Cl–H bond scission in adsorbed HCl on Ru(0001) with a Cl precoverage of 6.9 × 10^14 cm⁻² (simulation cell of 1.02 nm² in the surface plane) was studied in RPBE//rev-vdW-DF2 (remark: the saddle is mainly another motion than the bond's breaking; it binds differently on the clean surface; the clean surface's value is doubtful), where its transition-state destabilisation relative to the clean surface, both energies referenced to the gas (positive = less stable) equals 0.80 eV.
H2O2(ad) → OOH(ad) + H(ad) on Cp/Rh(111) (Cp precoverage 1.9 × 10¹⁴ cm⁻²) (simulation cell of 1.57 nm² in the surface plane) was studied in r2SCAN+rVV10//rev-vdW-DF2 (remark: the same calculation in rev-vdW-DF2 missed its lab check on clean surfaces' barriers; the slab's lower magnetic state isn't used; a reactant or product has no intact minimum; the clean surface's value is doubtful; the clean surface's cell may differ in width; further bonds break past the saddle), where its transition-state destabilisation relative to the clean surface, both energies referenced to the gas (positive = less stable) equals 0.10 eV.
BH3(ad) → BH2(ad) + H(ad) on Cp/Mo(110) (Cp precoverage 2.3 × 10¹⁴ cm⁻²) (simulation cell of 1.75 nm² in the surface plane) was studied in optB88-vdW//rev-vdW-DF2 (remark: the same calculation in rev-vdW-DF2 missed its lab check on clean surfaces' barriers; the barrier may be too high, as the path starts above the reactants' lowest state; the clean surface's cell may differ in width), where its transition-state destabilisation relative to the clean surface, both energies referenced to the gas (positive = less stable) equals -0.09 eV.
the surface reaction Zn(C2H5)2* → Zn(C2H5)* + C2H5* on the (111) facet of Ir precovered with 3.1 acac nm⁻² (1.61 nm² cell, acac: acetylacetonate) was studied in RPBE//rev-vdW-DF2 (remark: the layer has a lower arrangement that the search missed; the layer rearranges into a higher form than its reference, and a lower one may exist; the search may have missed a lower arrangement of the layer; getting through the layer probably has a higher barrier; it binds differently on the clean surface; the clean surface's cell may differ in width), where its transition-state destabilisation relative to the clean surface, both energies referenced to the gas (positive = less stable) equals 2.42 eV.